Calculated properties

Task: estimate the DFT-PBE result for the tetragonal gallium phosphate (100) surface (No. 82) (4.9-Å-thick slab).
Answer: electron affinity 5.12 eV

Q: What does PBE+D3(BJ) give for 4H-tin disulfide?
A: The lattice constant a is 3.672 Å, the lattice constant c is 11.63 Å, the density is 4.469 g/cm³, the mean distance to the nearest neighbour is 2.586 Å and the mean spacing of the layers is 5.817 Å.
In the lab, it shows a = 3.65, c = 11.8 Å (berndtite-4H). In the lab, SnS2 (P-3m1) shows a density of 4.6 g/cm³.

Task: estimate the DFT-PBE result for the C54 titanium disilicide (100) surface (No. 70) (7.2-Å-thick slab).
Answer: density of states within about 0.2 eV of the Fermi level 0.670 states/eV per atom

Q: What does DFT-PBE give for rhombohedral ScNbCo2Sb2 (No. 160) (remark: doubtful)?
A: The hole mass (harmonic mean over directions) is 1.153 m_e.

Q: What does DFT (LDA) give for a two-dimensional structure of trigonal YGaSe3 (No. 156) (2-layer)?
A: The cleavage energy is 0.38 J/m2.

Q: What does DFT-PBE give for Co-site Al (next to 2 Co, 5 Cu and 5 Ni) in monoclinic CoNiCu2 (No. 8) (1-in-6 replacement)?
A: The density of states within about 0.4 eV of the Fermi level is 0.936 states/eV per atom, the spin polarisation near the Fermi level is -53.75 %, the net spin moment of the cell is 9.572 μB and the largest spin moment on one atom is 1.604 μB.

Q: What does HSE03 give for a two-dimensional structure of rhombohedral MoAsF (No. 160) (2-layer) (remark: doubtful)?
A: The electron affinity is 4.88 eV.

Task: estimate the PBE+D3(BJ) result for the tellurium-I (0001) surface (17.9-Å-thick slab) (remark: doubtful).
Answer: ionization potential 5.23 eV
When Te (P3121) is measured, the ionisation energy is 4.9 eV (photoemission threshold).

Q: What does AM05 give for rhombohedral Ti2CN (No. 166)?
A: The density of states within about 0.4 eV of the Fermi level is 0.302 states/eV per atom.

Q: What does DFT-PBE give for the (010) surface of AgBiS (Pnma) (8.8 Å film)?
A: The work function is 4.46 eV.

Task: estimate the PET-OMat-S+D3(BJ) (machine-learned potential) result for rhombohedral BiSbSeTe2 (No. 160).
Answer: shear modulus (Hill average) 22.04 GPa, Young's modulus (Hill average) 56.62 GPa, elastic constant C11 82.02 GPa, elastic constant C12 25.85 GPa, elastic constant C13 33.04 GPa and elastic constant C33 52.44 GPa

Task: estimate the DFT-PBE result for O-site N (site 1 of 3) in orthorhombic Na5MnO4 (No. 31) (12.5% N-doped).
Answer: computed widest gap near the Fermi level 0.352 eV and computed gap between filled and empty levels 0.110 eV